Calculated properties

With r2SCAN meta-GGA, we obtain for La2AlI2 (P-3m1) a density of 4.75 g/cm³, an energy above competing phases of 135 meV/atom, a cohesive energy of 3.88 eV/atom and a states at Fermi level of 0.40 per eV per atom. Calculations on tetragonal Li2 N2 O1 U1 (P4/mmm) with r2SCAN meta-GGA yield a volume of 13.3 Å³/atom.